First-principles data

We ran WC on BaCa8AsP5 (P1) (remark: doubtful: it includes the strain energy of another functional's geometry) and found that its energy of mixing from BaCa8As6 and BaCa8P6 in the R-3 structure is 1.020 meV/atom.